Simulation summary

r²SCAN+rVV10 predicts that a 6-layer WSe2 stack with AbA CaC AbA BcB AbA BcB stacking (sites lettered from the bottom, anions in capitals) (remark: not checked against measurements) has a share of the conduction band minimum on layer 5 from the bottom of 10 % and a share of the conduction band minimum on layer 6 from the bottom of 2 %. r²SCAN+rVV10 gives a 6-layer stack of BN in Ab Bc Ab Bc Ca Ab stacking (sites lettered from the bottom, anions in capitals) (remark: not checked against measurements) a share of the conduction band minimum on layer 5 from the bottom of 40 % and a share of the conduction band minimum on layer 6 from the bottom of 29 %.